First-principles data

Si(100)-(2×1):H with one H bonded to each Si of every dimer, band of the antisymmetric Mo-Cl stretch of Cl bonded to Mo (the lower in wavenumber of 2 such; one mode per cell) at the reacting site after the step Si-H* + MoCl5 → Si-MoCl4* + HCl, computational cell 1.2 nm² in area by rev-vdW-DF2 (remark: the product may have lower forms) → harmonic vibrational frequency 346 cm⁻¹
OH-terminated amorphous SiO2 (4.1 OH nm⁻²), band of the Si-O stretch of OH bonded to Si (mixed with the motion of the slab's own bonds; the lower in wavenumber of 2 such; 2 modes per cell) at the reacting site before the step O-H* + O-HfCl3* → (O)2HfCl2* + HCl (earlier: HfCl4 binds at O-H and loses Cl as HCl), computational cell 1.5 nm² in area by rev-vdW-DF2 (remark: such values missed their lab check in r2SCAN+rVV10; one small patch, and a learned potential made the glass) → ω_harm (intensity-weighted mean) 947 cm⁻¹
β-Si3N4, O–O defect pair (ON–ON), charge 0, C1 symmetry, local vibrational mode: the only one, an asymmetric Si-O-Si stretch by PBEsol at r2SCAN's lattice (remark: the structure may be metastable in r2SCAN; may lie within the host's longitudinal optical band) → harmonic frequency 1132 cm⁻¹